Within ωB97M-V//ωB97X-D3(BJ), the gas-phase dissociative electron attachment e⁻ + CHBrI2 → CHBrI⁻ + I (remark: not checked against measurements) is found to have a 0 K thermochemical threshold energy of 0.06 eV.
Within PBE0-D3(BJ)//ωB97X-D3(BJ), the gas-phase dissociative electron attachment e⁻ + InH(NMe2)2 → In(NMe2)2⁻ + H (remark: not checked against measurements) is found to have a 0 K thermochemical threshold energy of 0.88 eV.
Within PBE0-D3(BJ)//ωB97X-D3(BJ), the gas-phase dissociative ionization e⁻ + SiI(OMe)3 → SiI(OMe)2 + OCH3⁺ (rearranged) + 2 e⁻ (remark: not checked against measurements) is found to have a 0 K thermochemical threshold energy of 12.16 eV.
Within B2GP-PLYP-D3(BJ)//ωB97X-D3(BJ), the gas-phase dissociative ionization e⁻ + InMeF(dmp) → InMeF + dmp⁺ (rearranged) + 2 e⁻ (dmp: 3-dimethylaminopropyl) (remark: not checked against measurements) is found to have a 0 K thermochemical threshold energy of 8.28 eV.